[optB88-vdW//rev-vdW-DF2] the reaction RuH2* → RuH* + H* on Ru(0001) (remark: the same calculation in rev-vdW-DF2 missed its lab check): barrier height from the adsorbed reactant to the transition state = 0.15 eV
[PBEsol ΔSCF on r2SCAN+rVV10 geometries] trimethylsilylated α-cristobalite SiO2(101) (2.4 OSiMe3/nm², 2.4 OH/nm²), surface O atom (bonded to H and Si, and to In of the adsorbate; 3.4 Å below the adsorbate-free surface's top heavy atom) beside intact adsorbed InMe3, coverage 0.61 per nm² (remark: its lab check passed, but had no case like this; one of several forms of this termination): O 1s core ionization energy (relative to the vacuum level of the surface with no adsorbate, calibrated using one experimental peak) = 538.11 eV, oxygen 1s core-electron binding energy shift (ΔCEBE) from the same level in the substrate = 0.89 eV